Computed values

When H interstitial near the Si(111) interface with Si3N4 (d = 0.8 Å from interface 2 into a-Si3N4, bonding: 1 N (q = +1), 1 Si (q = -1)) is calculated with HSE06 hybrid DFT (remark: one site in one model; shallow levels aren't counted; the H stays a proton, with its electrons on the stack's own atoms), the equilibrium trap charge state with E_F at E_v of Si is 1 e and the q(E_F = E_C), Si is -1 e.

When an O vacancy with added F near the interface of Al-doped HfO2/SiO2 on Si(001) (0.5 Å into the amorphous SiO2 from interface 2, the first interface of SiO2 with HfO2) is calculated with HISS (remark: one site in one model; shallow levels aren't counted; the passivant doesn't stay bonded at the defect; includes a wider rearrangement of the stack), the equilibrium trap charge state with E_F at E_v of Si is 1 e and the q(E_F = E_C), Si is -1 e.

We ran HSE06 hybrid DFT on a Si vacancy near the interface of a Hf0.5Zr0.5O2/SiO2 stack on Si(001) (in Si, 7.2 Å from interface 1 (upper Si(001) face in contact with SiO2), site coordinated by 4 Si) (remark: one site in one model; shallow levels aren't counted; a nearby site is lower; a lower state of another sort isn't counted; the defect moves or rebonds away from this site) and found that its equilibrium trap charge state with E_F at E_v of Si is 1 e and its q(E_F = E_C), Si is -2 e.

We ran r2SCAN meta-GGA on a Si vacancy near the interface of ZrO2/SiO2 on Si(001) (1.7 Å into the Si from interface 1, the upper (001) face of Si against SiO2, at a site bonded to 4 Si) (remark: one site in one model; shallow levels aren't counted; a nearby site is lower; a lower state of another sort isn't counted; the defect moves or rebonds away from this site; includes a wider rearrangement of the stack) and found that its equilibrium trap charge state with E_F at E_v of Si is 1 e and its q(E_F = E_C), Si is -1 e.

We ran TASK on B_Si associated with H near the interface between SiO2 and Si(001), model 2 (at a depth of 2.8 Å in the Si from interface 1) (remark: one site in one model; shallow levels aren't counted) and found that its equilibrium trap charge state with E_F at E_v of Si is 0.00 e and its q(E_F = E_C), Si is -1 e.

We ran TASK on H interstitial near the Si(001) interface with Si4O5N2 (interface 1, 1.3 Å deep in Si, 1 bonded N neighbours when charged +1, 1 bonded Si when charged -1) (remark: one site in one model; shallow levels aren't counted; its depth differs with its charge) and found that its equilibrium trap charge state with E_F at E_v of Si is 1 e and its q(E_F = E_C), Si is -1 e.